## Al4GeS7 [Pmn21]
r2SCAN results
hole effective mass along c: 1.8 m_e
hole effective mass along a: 6.2 m_e
hole effective mass along b: 10 m_e